Calculated properties

[HSE06] orthorhombic Bi2SeS2 (space group Pnma) (remark: doubtful: it includes the strain energy of another functional's geometry): ΔE_mix vs. Pnma Bi2Se3 and Pnma Bi2S3 = 13.29 meV/atom